DFT results

| crystal | case | functional | remark | 0 K thermochemical limit for the reaction [eV] |
|---|---|---|---|---|
| gas-phase DEA reaction MoH4 + e⁻ → MoH3 + H⁻ | - | B2GP-PLYP-D3(BJ)//ωB97X-D3(BJ) | not checked against measurements | 1.89 |
| reaction YCl3(C2H4)(g) + e⁻ → YCl2(C2H4)⁺(g) + Cl(g) + 2e⁻ | - | PBE0-D3(BJ)//ωB97X-D3(BJ) | not checked against measurements | 11.31 |
| gas-phase DEA reaction RhOCl2 + e⁻ → RhOCl + Cl⁻ | - | CCSD(T)//ωB97X-D3(BJ) | not checked against measurements; some of this molecule's thresholds have a large triples correction | -0.64 |
| ion-pair production in the gas phase (e + IrCl(CO) → Ir(CO)⁺ + Cl⁻ + e) | - | B2GP-PLYP-D3(BJ)//ωB97X-D3(BJ) | not checked against measurements | 8.51 |
| gas-phase dissociative ionization e⁻ + Ir(acac)2 → Ir(acac)⁺ + acac + 2 e⁻ | acac: acetylacetonato | PBE0-D3(BJ)//ωB97X-D3(BJ) | not checked against measurements | 11.81 |
| dissociative electron ionisation of an isolated BH2(OH2) molecule into BH2⁺, neutral H2O and 2 outgoing electrons | - | r2SCAN-D4//ωB97X-D3(BJ) | not checked against measurements; the neutral has a lower form | 9.21 |
| the gas-phase dissociative ionization e⁻ + GaMe3(PMe3) → GaMe2(PMe3)⁺ + CH3 + 2 e⁻ | - | ωB97M-V//ωB97X-D3(BJ) | not checked against measurements | 7.88 |
| gas-phase dissociative electron attachment e⁻ + VCl3(OEt) → VCl2(OEt) + Cl⁻ | - | ωB97M-V//ωB97X-D3(BJ) | not checked against measurements | -0.61 |
| gas-phase dissociative ionization e⁻ + GeH3(OiPr) → GeH2(OiPr)⁺ + H + 2 e⁻ | - | r2SCAN-D4//ωB97X-D3(BJ) | not checked against measurements | 10.51 |
| dissociative (e,2e) reaction of gas-phase SeOF3 leading to neutral SeF3 and the O⁺ ion | - | B2GP-PLYP-D3(BJ)//ωB97X-D3(BJ) | not checked against measurements | 16.21 |
| dissociative (e,2e) reaction of gas-phase AlH3(OH2) leading to neutral AlH2(OH2) and the H⁺ ion | - | r2SCAN-D4//ωB97X-D3(BJ) | not checked against measurements | 17.15 |
| gas-phase dissociative ionization e⁻ + V(OMe)3 → V(OMe)2 + OCH3⁺ (rearranged) + 2 e⁻ | - | PBE0-D3(BJ)//ωB97X-D3(BJ) | not checked against measurements | 10.59 |
| dissociative ionization of gaseous Mo(C6H6)(CO) by electron impact to give Mo(C6H6) + CO⁺ + 2 e⁻ | - | r2SCAN-D4//ωB97X-D3(BJ) | not checked against measurements | 16.26 |
| dissociative (e,2e) reaction of gas-phase C5F12 leading to neutral CF3CF2CFCF2CF3 and the F⁺ ion | parent molecule: perfluoropentane | PBE0-D3(BJ)//ωB97X-D3(BJ) | - | 22.04 |
| gas-phase dissociative electron attachment e⁻ + Ge(OMe)4 → Ge(OMe)3 + OCH3⁻ | - | ωB97M-V//ωB97X-D3(BJ) | not checked against measurements | 2.34 |
| gas-phase dissociative ionization e⁻ + TiCl(NMe2)2 → TiCl(NMe2)⁺ + NMe2 + 2 e⁻ | - | B2GP-PLYP-D3(BJ)//ωB97X-D3(BJ) | not checked against measurements | 10.23 |
| gas-phase dissociative ionization e⁻ + C5Me5H → C10H15⁺ (SMILES [CH2]C1=C(C)C(C)C(C)=C1C) + H + 2 e⁻ | parent molecule: pentamethylcyclopentadiene | ωB97M-V//ωB97X-D3(BJ) | - | 10.27 |
| dissociative (e,2e) reaction of gas-phase WOCl4 leading to neutral WOCl3 and the Cl⁺ ion | - | B2GP-PLYP-D3(BJ)//ωB97X-D3(BJ) | not checked against measurements | 15.92 |
| reaction CrOCl3(g) + e⁻ → CrCl3⁺(g) + O(g) + 2e⁻ | - | ωB97M-V//ωB97X-D3(BJ) | not checked against measurements; unsure, as CCSD(T) disagrees | 13.99 |
| the gas-phase ion-pair formation e⁻ + MnH(CO) → MnH⁻ + CO⁺ + e⁻ | - | r2SCAN-D4//ωB97X-D3(BJ) | not checked against measurements | 14.24 |
| gas-phase ion-pair formation e⁻ + HfCl4(NHMe2) → HfCl3(NHMe2)⁺ + Cl⁻ + e⁻ | - | PBE0-D3(BJ)//ωB97X-D3(BJ) | not checked against measurements | 7.07 |
| the gas-phase dissociative electron attachment e⁻ + CrH2 → CrH + H⁻ | - | ωB97M-V//ωB97X-D3(BJ) | not checked against measurements | 1.38 |
| reaction COBr(g) + e⁻ → CO⁺(g) + Br(g) + 2e⁻ | - | PBE0-D3(BJ)//ωB97X-D3(BJ) | not checked against measurements | 14.19 |
| the gas-phase dissociative electron attachment e⁻ + SiHBr → SiH + Br⁻ | - | r2SCAN-D4//ωB97X-D3(BJ) | not checked against measurements | 0.45 |
| gas-phase ion-pair formation e⁻ + SnH2(OMe)2 → SnH2(OMe)⁻ + OCH3⁺ (rearranged) + e⁻ | - | CCSD(T)//ωB97X-D3(BJ) | not checked against measurements | 8.39 |
| gas-phase ion-pair formation e⁻ + WCp → W⁺ + Cp⁻ + e⁻ | - | B2GP-PLYP-D3(BJ)//ωB97X-D3(BJ) | not checked against measurements; a ground state's spin is unsure; a structure keeps a stray imaginary mode | 9.48 |
| gas-phase ion-pair formation e⁻ + HfH(iPr)3 → HfH(iPr)2⁺ (rearranged) + iPr⁻ + e⁻ | - | r2SCAN-D4//ωB97X-D3(BJ) | not checked against measurements | 8.65 |
| electron-attachment-induced CH2 loss from gas-phase CH2CN giving CN⁻ | parent molecule: cyanomethyl radical | r2SCAN-D4//ωB97X-D3(BJ) | not checked against measurements | 2.13 |
| gas-phase dissociative electron attachment e⁻ + Sn(NEtMe)3 → Sn(NEtMe)2⁻ + NEtMe | - | r2SCAN-D4//ωB97X-D3(BJ) | not checked against measurements | 0.21 |
| gas-phase dissociative electron attachment e⁻ + dmbd → CH3CCH2⁻ + CH3CCH2 | parent molecule: 2,3-dimethyl-1,3-butadiene | ωB97M-V//ωB97X-D3(BJ) | not checked against measurements | 3.97 |
| gas-phase ion-pair formation e⁻ + SiH3(iPr) → SiH2(iPr)⁺ + H⁻ + e⁻ | - | B2GP-PLYP-D3(BJ)//ωB97X-D3(BJ) | not checked against measurements | 10.27 |
| ion-pair production in the gas phase (e + CH3Br → CH3⁺ + Br⁻ + e) | - | B2GP-PLYP-D3(BJ)//ωB97X-D3(BJ) | not checked against measurements | 9.39 |